Simulation summary

Bi2Sb2SSeTe4 in Cm, -1% uniaxial strain along [001]
functional: r2SCAN+D3(BJ)
longest S–X distance (X = first-shell neighbor): 2.822 angstrom
mean transverse strain ε<sub>trans</sub>: 0.338 %

PdTe<sub>2</sub>Se<sub>3</sub> in Pm, #6
functional: SCAN
remark: doubtful: it includes the strain energy of another functional's geometry
ΔH<sub>f</sub>: -0.18 eV per atom

tetragonal SiS<sub>2</sub> in I-42d, #122, sheared by +2.25% between the [110] and [001] axes
functional: optB86b-vdW
energy relative to the unstrained structure: 1.342 meV per atom
shearing stress: 0.883 GPa

Hg2Sn2Bi3As in C2
functional: PET-OMAD-S (machine-learned potential)
bulk elastic modulus: 26 GPa